* LaPd6ThSe4S4 (P23): DFT-r2SCAN cell volume per atom 20.7 A^3/atom
* YSc2Ge6SbTe12 (C2/m), (001) slab: DFT-r2SCAN (remark: may be polar) surface energy σ 0.30 J/m2
* Pt19Ag6Au5B4 (P1): DFT-r2SCAN E_f -0.12 eV per atom
* Si2O3S (C2/m): r2SCAN+rVV10 K0 19 GPa
* Ni27Bi15S16 (P1), (001) slab: RPBE H adsorption energy (RPBE) -0.39 eV
* CrTa5S4 (Aem2), (010) surface: DFT-r2SCAN vacuum work function 4.95 eV
* Co2BeSi (Fm-3m): DFT-PBEsol K0 247 GPa
* Pd13Tl2 (Fmmm): DFT-r2SCAN mass density 12.50 g/cc, ΔE vs. competing phases 55 meV atom⁻¹, cohesive energy 3.91 eV per atom, Fermi-level density of states 1.12 per eV per atom